Computed values

a C dangling bond with three Si back bonds near the interface of SiO$_2$ on 4H-SiC{0001} polar faces (0.8 Å into the 4H-SiC from interface 2, the C face, (000-1), of 4H-SiC against SiO2, total charge 0, reaction: C• + H2 → C-H + H) was studied in RPBE (remark: one path at one site in one model; the H2 is bound to the site; the released atom ends up bonded, not free; the same calculation in HSE06 missed its lab check), where its energy of the final state relative to the neutral dangling bond alone and H2 in the gas equals 0.61 eV and its reaction energy from separated reactants to separated products equals 0.52 eV.
a Ga DB backed by three N atoms near the GaN(1$\bar{1}$00)/SiO$_2$ interface (0.7 Å into the GaN from interface 2, total charge 0, reaction: Ga• + H2 → Ga-H + H) was studied in RPBE (remark: one path at one site in one model; the end was held apart, and is no minimum; not checked against measurements), where its energy of the final state relative to the neutral dangling bond alone and H2 in the gas equals 1.85 eV.
Within RPBE, a Ga dangling bond (backed by three N) near the interface of Si3N4 on the polar faces of Al0.25Ga0.75N (0.6 Å into the Al0.25Ga0.75N from interface 1, the metal face, (0001), of Al0.25Ga0.75N against Si3N4, total charge 0, reaction: Ga• + H2 → Ga-H + H) (remark: one path at one site in one model; the released atom ends up bonded, not free; an end point may not be fully relaxed; not checked against measurements) is found to have an energy of the final state relative to the neutral dangling bond alone and H2 in the gas of 1.38 eV and a reaction energy from separated reactants to separated products of 1.33 eV.
Within HISS, a Si dangling bond (backed by three Si) near the interface of HfO2/SiO2 on Si(001) (model 2) (0.6 Å into the Si from interface 1, the upper (001) face of Si against SiO2, total charge 0, reaction: Si• + H2 → Si-H + H) (remark: one path at one site in one model; the products have a lower arrangement; the same calculation in HSE06 missed its lab check) is found to have an energy of the final state relative to the neutral dangling bond alone and H2 in the gas of 1.02 eV.
a Si dangling bond (backed by three C) near the interface of Al2O3 on 4H-SiC(0001) (0.9 Å into the 4H-SiC from interface 1, the Si face, (0001), of 4H-SiC against Al2O3, total charge 0, reaction: Si• + H2 → Si-H + H) was studied in hybrid DFT (HSE06) (remark: one path at one site in one model; the end was held apart, and is no minimum; this method missed its lab check), where its energy of the final state relative to the neutral dangling bond alone and H2 in the gas equals 1.18 eV.
a near-interface dangling-bond defect on a Si atom bonded to three O atoms, in SiO$_2$ on (001) silicon (model 4) (3.3 Å into the amorphous SiO2 from interface 1, total charge 0, reaction: Si• + H2 → Si-H + H) was studied in DFT (r2SCAN) (remark: one path at one site in one model; the products have a lower arrangement; the same calculation in HSE06 missed its lab check), where its energy of the final state relative to the neutral dangling bond alone and H2 in the gas equals 0.38 eV.
Within RPBE, a threefold-coordinated Si atom with one dangling bond and three N neighbours, near the interface between Si$_3$N$_4$ and the polar faces of GaN (1.0 Å into the amorphous Si3N4 from interface 2, the N face, (000-1), of GaN against Si3N4, total charge 0, reaction: Si• + H2 → Si-H + H) (remark: one path at one site in one model; the products have a lower arrangement; not checked against measurements) is found to have an energy of the final state relative to the neutral dangling bond alone and H2 in the gas of 1.05 eV.
Within LC-ωPBE, an As dangling bond (backed by one As, one Ga and one In) near the interface of Al2O3 on As-terminated In0.5Ga0.5As(001) (1.4 Å into the In0.5Ga0.5As from interface 2, the lower As-terminated (001) face of In0.5Ga0.5As against Al2O3, total charge 0, reaction: As• + H2 → As-H + H) (remark: one path at one site in one model; the dangling bond's spin starts on another atom; the released atom ends up bonded, not free; the end is hardly a minimum; not checked against measurements) is found to have an energy of the final state relative to the neutral dangling bond alone and H2 in the gas of 0.17 eV.
a Si dangling bond (backed by three O) near the interface of SiO2 on Si0.75Ge0.25(110) strained to Si (4.3 Å into the amorphous SiO2 from interface 2, total charge 0, reaction: Si• + H2 → Si-H + H) was studied in hybrid DFT (HSE06) (remark: one path at one site in one model; the products have a lower arrangement; this method missed its lab check), where its energy of the final state relative to the neutral dangling bond alone and H2 in the gas equals 0.53 eV.
a near-interface Ge dangling-bond defect backed by one Ge and two O in GeO$_2$ on Ge(001) (model 2) (1.1 Å into the amorphous GeO2 from interface 1, total charge 0, reaction: Ge• + H2 → Ge-H + H) was studied in r2SCAN+rVV10 (remark: one path at one site in one model; the products have a lower arrangement; not checked against measurements), where its energy of the final state relative to the neutral dangling bond alone and H2 in the gas equals 1.23 eV.